[G0W0+BSE] HgGe₂O₅ (space group No. 2): index of refraction n at a wavelength of 589 nm accounting for electron-hole attraction = 2.063
[HSE06+BSE] Mg₆O₅Se (space group No. 12): index of refraction n at a wavelength of 589 nm accounting for electron-hole attraction = 2.074
[HSE06+BSE] K2NiF4-type dicalcium germanate (space group No. 139), ε_[110] = +1.5%, uniaxial: index of refraction n at a wavelength of 589 nm accounting for electron-hole attraction = 1.953
[HSE06+BSE] CaInAlSe4 (space group I-4): index of refraction n at a wavelength of 589 nm accounting for electron-hole attraction = 2.623